Calculated properties

Compound  Space group  Case  Method  Volume [Å³ per atom]
CdCuGe2P3As  P1  -  GGA-PBEsol  21
C3H9ClGe  P2_1/m  at p = 4 GPa  HSE06+D3  9